Calculated properties

crystal & functional & nearest surface Ir distance from adsorbate C [Å] & length of the C–H bond in the adsorbed state [Å] & internal C-C bond length of the adsorbate [Å] \\
\hline
CH3CH adsorbed on Ir(100) & rev-vdW-DF2 & 2.10 & 1.10 & 1.50 \\